First-principles data

Formula & Space group & Theory & Computed band gap [eV] \\
\hline
Cs3RbGe2Cl6Br2 & Amm2 & GAM & 2.10 \\